Task: estimate the DFT-PBEsol result for Fe_Se in orthorhombic strontium selenite [Pnma] (1 in 8).
Answer: energy of substitution 0.94 eV

Q: What does DFT (LDA) give for a (110) slab of Ag2AlTi (about 8 Å thick)?
A: The highest spin moment of any atom is 0.760 Bohr magnetons.

Q: What does r²SCAN+D3(BJ)+SOC give for Ta2Se [P4/nmm] (remark: doubtful: it includes the strain energy of another functional's geometry)?
A: The enthalpy of formation is -0.54 eV atom⁻¹.

Task: estimate the DFT (r2SCAN) result for Vac_Sb^0 in tetragonal AlGa2InSb4 [I-42m] (32-atom cell, from the pure elements).
Answer: defect formation energy 2.97 eV